crystal & system & method & remark & ΔE$_{sol}$ (reactant α-cristobalite, product m-HfO$_2$) [eV per Si] \\
\hline
free-standing Hf$_{0.5}$Zr$_{0.5}$O$_2$ slab (parent phase: monoclinic P21/c, orientation: ($\bar{1}$11), cation layers: 6) & Hf and Zr in alternate planes, with 2 H2O taken up on each face, doped with 1 Si for Hf per 44 Å² cell, dopants in the second cation layer at the face with the higher vacuum level before doping & one-shot HSE06 on r²SCAN+rVV10 orbitals and geometries & not checked against measurements & 1.854 \\